Calculated properties

PBEsol gives a (010) slab of monoclinic LaCoAl [#12] (film thickness 4.4 Å) a surface energy per unit area of 1.32 J/m².

PBEsol gives a (100) slab of tetragonal LaPt2Zn2 [#139] (film thickness 8.0 Å) a surface energy per unit area of 1.34 J/m².

SevenNet-0 (machine-learned potential) predicts that a (110) slab of tetragonal Mg4CuO5 [#139] (film thickness 4.2 Å) has a surface energy per unit area of 0.75 J/m².

PBEsol gives the (010) surface of Mg2LaPt [Cmcm] (5.2 Å film) a surface energy per unit area of 0.90 J/m².

r2SCAN predicts that a (10-10) slab of hexagonal RhPdAs [#189] (film thickness 5.6 Å) has a surface energy per unit area of 1.50 J/m².

PBEsol gives a (10-11) slab of AlB2-type zirconium diboride [#191] (film thickness 6.5 Å) a surface energy per unit area of 3.15 J/m².

PBEsol predicts that a (110) slab of tetragonal CrGeO4 [#109] (film thickness 6.6 Å) has a surface energy per unit area of 1.17 J/m².

r2SCAN predicts that a (11-20) slab of rhombohedral Na4CdAs2 [#166] (film thickness 5.1 Å) has a surface energy per unit area of 0.35 J/m².